When a neutral Si vacancy in stishovite (SiO2) (P42/mnm) (24-atom cell) is calculated with DFT (LDA), the mean outward NN displacement Δr around the defect is 0.102 Å and the maximum change in position of a host atom is 0.130 Å.
When a neutral germanium antisite on the tellurium site (GeTe) in α-GeTe (R3m) (32 atoms/cell) is calculated with DFT-PBE, the mean outward NN displacement Δr around the defect is -0.317 Å and the maximum change in position of a host atom is 0.326 Å.
We ran DFT-PBE on a neutral niobium monovacancy (VNb) (next to 6 N) in trigonal Nb2WCN2 (P3m1) (24 atoms/cell) and found that its mean outward NN displacement Δr around the defect is 0.083 Å and its maximum change in position of a host atom is 0.139 Å.
We ran DFT-PBEsol on a neutral titanium monovacancy (VTi) (site 1 of 2) in rhombohedral CuFeTi2O6 (R3) (40 atoms/cell) and found that its mean outward NN displacement Δr around the defect is 0.219 Å and its maximum change in position of a host atom is 0.327 Å.